Simulation summary

Pd5Co [P-62m], up-up-down magnetic order by TM → computed bandgap 0.00 eV
VPt2Al4 [R-3m], +3% uniaxial strain along [1-100] by PBEsol+DMFT (remark: not the ground state) → computed bandgap 0.00 eV
Pb2Nb3Ti3 [R32] by DFT-HSE06 → computed bandgap 0.00 eV
TaMo3S7Se [P3m1] by PBEsol+DMFT → computed bandgap 0.00 eV